Simulation summary

With r2SCAN, we obtain for Sc2OsB2 (Cmmm) a theoretical density of 7.86 g/cc, a formation energy with respect to competing phases of 65 meV per atom, a cohesive energy Ec of 6.36 eV/atom and an electronic density of states at the Fermi level N(EF) of 0.37 per eV per atom.
With r2SCAN, we obtain for CsCuS2 (Cmcm, no. 63) a theoretical density of 3.19 g/cc and a cohesive energy Ec of 3.34 eV/atom.